formula & space group & method & In NQCC (absolute value) [MHz] & maximum indium nuclear quadrupole resonance (NQR) frequency [MHz] & V_zz(Ge) [×10²¹ V/m²] & EFG asymmetry parameter η at the Ge site & Ge NQCC (absolute value) [MHz] & maximum germanium nuclear quadrupole resonance (NQR) frequency [MHz] \\
\hline
La₄InGe₂ & I4̄2d, no. 122 & r2SCAN & 54.1 & 9.02 & -3.51 & 0.57 & 16.7 & 2.70 \\